Simulation summary

PBEsol run on CrCu3 in Pmmn, on the lattice of CrRh3 finished: net magnetic moment μ = 0.9 μB per atom
r2SCAN run on L12 SnPd3 finished: cell length a = 4.008 angstrom, crystal density = 11.30 g/cm^3, nearest-neighbor distance averaged over all atoms = 2.834 angstrom, d_min(Sn–first shell) = 2.834 angstrom, distance from tin to the furthest atom in its first coordination sphere = 2.834 angstrom; vs experiment: a = 3.968 Å (297 K, X-ray diffraction)
PBEsol run on SrMgO4 in C2/m, pressurized to 12 GPa finished: electron effective mass m* = 0.79 m_e
PBEsol run on Sc2SSe2 in Immm finished: volume per atom = 22 Å3/atom
MS0 run on Pb6Sr2RaAs6 in P-31m finished: formation enthalpy = -0.4 eV per atom
MACE-MPA-0 (machine-learned potential) run on Zn2MgSe3 in P-3m1 finished: volume per atom = 20 Å3/atom
LDA run on In2CuAuSi4 in P3m1 (remark: doubtful: it includes the strain energy of another functional's geometry) finished: formation enthalpy = 0.3 eV per atom
PET-OMat-S (machine-learned potential) run on Cd4Zn4Se7Te in Pmm2 finished: formation enthalpy = -0.6 eV per atom
PBEsol+DMFT run on LiAlTiSe4 in I-4 finished: highest long-lived on-site d-electron moment in the paramagnetic (PM) phase = 0.000 μ_B, max. instantaneous d moment = 1.476 μ_B
PBEsol run on Ce2Co2SnGeH2 in P4mm finished: volume per atom = 15 Å3/atom
HSE06 run on BaCdO2 in P3121 finished: formation enthalpy = -1.8 eV per atom
r2SCAN run on Al2InAs3 in Imm2 finished: volume per atom = 25 Å3/atom